DFT results

In5Sn in C2/m was studied in PBEsol (remark: without LO-TO splitting), where its ω_max(Γ) equals 113 cm⁻¹.